r2SCAN, with a core hole predicts that rhombohedral Ti3MnFe2Co2 (space group R-3m) has a mean Co 2p3/2 binding energy with a core hole of 778.49 eV and a range of the Co 2p3/2 binding energies over the sites of 0.00 eV. r2SCAN, with a core hole predicts that rhombohedral Fe2Co4GaSi (space group R-3m) has a mean Co 2p3/2 binding energy with a core hole of 778.68 eV and a range of the Co 2p3/2 binding energies over the sites of 0.05 eV.